Calculated properties

The 119Sn Mössbauer resonance in hexagonal LaAuSn in #186 was studied in DFT-r2SCAN, where its tin isomer shift referenced to SnO2 or CaSnO3 equals 1.84 mm/s, its tin quadrupole splitting Δ equals -0.19 mm/s, its EFG Vzz (Sn) equals 2.30 ×10²¹ V/m² and its asymmetry parameter of the electric field gradient at Sn equals 0.00.